r²SCAN predicts that Sm₄IrGa₁₂ [Im3̄m, No. 229] has a formation energy of -0.67 eV/atom.

HSEsol predicts that CaB2C2 [I4/mcm] has a calculated band gap of 0.93 eV.